Computed values

formula, space group, case, method, remark, planar fault energy [mJ/m²]
ZnO, P63mc, "I2 stacking fault on (0001), with 10×10²⁰ free holes per cm³", HSE06 on r2SCAN geometries, not checked against measurements; the cell has little or no gap, 80.3
Re, P6₃/mmc, coherent (101̄1) twin boundary, r2SCAN, not checked against measurements, 362